First-principles data

compound  space group  system  theory  volume [Å³/atom]
HfZr4  Immm  +1% biaxial strain in the (010) plane  PET-MAD-S 1.6 (machine-learned potential)  23